DFT results

With PET-OMat-S (machine-learned potential), we obtain for trigonal Ni5Bi3In4 in P3m1 a volume of 20.8 Å³ per atom. With rev-vdW-DF2, we obtain for trigonal ZrNb2ReS8 in P3m1 (+4.5% shear strain between [1-100] and [11-20]) a density of electronic states g(E) within roughly 0.4 eV on either side of the Fermi level of 0.581 states/eV per atom, an energy relative to the unstrained structure of 3.933 meV atom⁻¹ and a shear stress component of 1.670 GPa.